Mg₃SSe₂ (112̄0) surface (P3m1), t_film = 6.2 Å by LDA → ionization energy 6.1 eV
ordered Zr₀.₅Ti₀.₅O₂ (100) surface (Pmma), t_film = 5.8 Å by PBE → electron affinity 4.3 eV
ordered Sn₀.₅Si₀.₅O₂ (010) surface (Cmmm), t_film = 9.8 Å by r²SCAN → electron affinity 5.6 eV
ordered Hf₀.₂₅Zr₀.₂₅Ti₀.₅Si (Pm) by PBE → lattice constant a 5.164 Å, lattice constant b 3.722 Å, lattice constant c 6.742 Å, β of the conventional cell 90.11 °